According to RPBE, the coincidence interface of Rh(111) with Ti-terminated TiN(111) (domain-matched at 16:13 surface unit cells, 13.9° twist, TiN carrying strains of -0.4% and -0.4%) (remark: not checked against measurements; an idealized interface) has a work of cleaving inside the Rh, leaving its interfacial layer attached of 2.64 J/m².
At the r2SCAN level, the coincidence interface of Rh(111) with O-terminated α-quartz SiO2(0001) (domain-matched at 13:4 surface unit cells, 13.9° twist, SiO2 carrying strains of -1.5% and -1.5%) (remark: not checked against measurements; an idealized interface; the bare oxygen-rich face may have a lower form; its electronic or magnetic state is unsure; the clean interface may be only metastable) shows a work of cleaving inside the Rh, leaving its interfacial layer attached of 4.72 J/m².
According to PBEsol, the coherent interface of Rh(111) with Ru(0001) (coincidence lattice with 1:1 surface cells, θ = 0°, ε(Ru) = -0.6%, -0.6%) (remark: not checked against measurements; an idealized interface) has a work of cleaving inside the Rh, leaving its interfacial layer attached of 4.70 J/m².
At the RPBE level, the coincidence interface of Rh(111) with Si-terminated 3C-SiC(111) (matched at 4:3 surface cells, rotated by 30°, SiC strained by 0.7% and 0.7%) (remark: not checked against measurements; an idealized interface) shows a work of cleaving inside the Rh, leaving its interfacial layer attached of 3.06 J/m².